Within rev-vdW-DF2, the W-Ir-Zn compound W₂Ir₃Zn [P4/mmm] (remark: doubtful) is found to have a density of states within about 0.4 eV of the Fermi energy of 0.473 states/eV per atom. Within BEEF-vdW, a P dopant on a Se site (site 3 of 5) in Ti₃Se₅ (titanium selenide) [P1̄] (1 out of 20) is found to have a density of states within about 0.4 eV of the Fermi energy of 0.633 states/eV per atom. Within PBEsol, Ti₄Co₃NiSi₄ (titanium cobalt nickel silicide) [Pm] is found to have a density of states within about 0.4 eV of the Fermi energy of 0.759 states/eV per atom and a ΔH_mix relative to TiCoSi (Pnma) and TiNiSi (Pnma) of 5.323 meV per atom. Within r2SCAN+SOC, InGaS2 [I4/mcm] is found to have a density of states within about 0.4 eV of the Fermi energy of 0.089 states/eV per atom. A Ge dopant on an Al site in Mg-Sc-Ru-Al compound MgSc₂Ru₄Al [P4/mmm] (1 out of 4) was studied in AM05, where its density of states within about 0.4 eV of the Fermi energy equals 1.003 states/eV per atom. Within LDA, the Sc-Rh-Ga compound ScRhGa₅ [P4/mmm] is found to have a density of states within about 0.4 eV of the Fermi energy of 0.313 states/eV per atom. S substituting for P (next to 1 Al and 3 Ga) in Ga7AlN6P2 [P3m1] (1 in 8) was studied in PBEsol, where its density of states within about 0.4 eV of the Fermi energy equals 0.079 states/eV per atom. A Fe dopant on an Ir site (site 2 of 2) in Ti-Cr-Ir compound TiCrIr₆ [P6̄m2] (1 out of 18) was studied in HSEsol, where its density of states within about 0.4 eV of the Fermi energy equals 0.528 states/eV per atom, its spin polarization near EF equals 13.18 %, its total spin moment per cell equals 8.35 μ_B and its maximum site-projected spin moment equals 3.503 μ_B. Within HSE06, CoNi₇Si₂Ge₂ [Pm] is found to have a density of states within about 0.4 eV of the Fermi energy of 0.228 states/eV per atom. Hf₂TiSi₂ (hafnium titanium silicide) [C2/m] was studied in HSE06, where its density of states within about 0.4 eV of the Fermi energy equals 0.437 states/eV per atom. Within PBEsol, Ca₂LaYIr₂Zn₂ [C2] is found to have a density of states within about 0.4 eV of the Fermi energy of 0.633 states/eV per atom and a ΔH_mix relative to CaLaIrZn (Amm2) and CaYIrZn (Amm2) of -0.293 meV per atom. A neutral vacancy on the Cr sublattice in Nb-W-Cr compound NbWCr₂ [P4/mmm] (cell size N_atoms = 32) was studied in r2SCAN, where its density of states within about 0.4 eV of the Fermi energy equals 0.705 states/eV per atom.